First-principles data

PBEsol gives Sc3CuZn2CdSi2 [Amm2] an average volume per atom of 17 Å3/atom. r2SCAN predicts that neutral C_i in Sn2Ge5C [Pm, no. 6] (calculated in a cell of 32 atoms) has a maximum atomic displacement in the host lattice of 0.618 angstrom. HSE06 predicts that a neutral Mn vacancy in MnPt7 [I4/mmm] (32-atom cell) has a density of states N(E) averaged over approximately EF ± 0.4 eV of 0.664 states/eV per atom, a spin polarisation of the electronic states near the Fermi level of -18.98 % and a largest on-site spin moment of 4.502 Bohr magnetons. TM predicts that In3GaSe3S [Pm, no. 6] has a hole eff. mass (directional harmonic avg.) of 0.268 mₑ. r2SCAN predicts that Hf4Ta4Ga3Si [P2] has a computed bandgap of 0.0 eV. r2SCAN+rVV10 predicts that a freestanding sheet of Sn2HfSiO6 [R3, no. 146] (3-layer stack) has a cleaving energy of 0.3 J/m². MACE-MPA-0+D3(BJ) (machine-learned potential) predicts that a neutral O vacancy (4-fold site) in LiRuBi2O6 [P21/c] (40-atom cell, from the pure elements) (remark: not the ground state) has an E_form of 2.9 eV. r2SCAN gives neutral V_O (next to 2 Fe) in BaLa4FeCu4O13 [P4/m, no. 83] (46 atoms per supercell, pure elements as reference) an E_form of 3.3 eV.